Computed values

Calculations on the (010) surface of BNbW2 (Cmcm) with r²SCAN yield a work function of 5.06 eV. With r2SCAN+rVV10, we obtain for the (111) surface of AsSc2Si (Cmcm) a work function of 4.10 eV. With HSE06, we obtain for CuGePS (Pca21) a computed band gap of 1.28 eV. Calculations on Bi2(SO4)3 (R-3) with HSE06 yield a computed band gap of 5.97 eV. With r2SCAN+rVV10, we obtain for Na4P2Se6 (C2/m) a shear modulus of 11 GPa and a Young's modulus of 28 GPa. Calculations on Al3As4Mn (P-43m) with r²SCAN yield a shear modulus of 17 GPa and a Young's modulus of 47 GPa. With r²SCAN, we obtain for CuLi7O16Si4Sr4 (P2) a volume of 11.2 Å³/atom. Calculations on dinickel orthosilicate (Pnma) with HSE06 yield a computed least direct gap of 5.17 eV, a density of 4.90 g/cm³ and an energy above competing phases of -11 meV/atom. In experiments on it, the density is 4.917 g/cm³ (olivine, X-ray density). With a learned potential, on a structure that the potential relaxed and DFT didn't, we obtain for NPbTi2 (P-3m1) a volume by a learned potential, on a structure that it relaxed and DFT didn't of 16.17 Å³ per atom, a formation energy by a learned potential, on a structure that it relaxed and DFT didn't of -0.904 eV per atom and an energy above rivals by a learned potential, on a structure that it relaxed and DFT didn't of 96 meV per atom. Calculations on Ba4La6Si6O25 (Pm) with r²SCAN yield a density of 5.12 g/cm³, an energy above competing phases of 37 meV/atom and a cohesive energy of 6.63 eV/atom. With RPBE, we obtain for the (001) surface of V2RuB2 (Pmmn) an adsorption energy of whole N2 in RPBE of -0.79 eV. With r2SCAN+rVV10, we obtain for B2HfO6Sr (R-3c) a formation energy of -3.24 eV/atom.